Computed values

Ce2AcUS8 (Pmmm) by DFT-r2SCAN -> VB1–VB2 splitting in the spin channel of the VBM 0.36 eV
ferric phosphate (FePO4) (P2_1/c) by r2SCAN+U -> VB1–VB2 splitting in the spin channel of the VBM 0.00 eV
Na2LiSnBr6 (R3) by r2SCAN+rVV10 -> VB1–VB2 splitting in the spin channel of the VBM 1.67 eV
copper germanate (CuGeO3) (P2_1/c) by DFT-r2SCAN -> VB1–VB2 splitting in the spin channel of the VBM 0.02 eV